Calculated properties

| crystal | system | functional | remark | shortest C–host distance [Å] | C coordination number |
|---|---|---|---|---|---|
| excess carbon atom in a-W36Si14N50 | mean over cells, at the most stable site | r²SCAN | a most stable site has a host atom moved to another place, and a lower one may have been missed; a learned potential made the glass | 1.84 | 5 |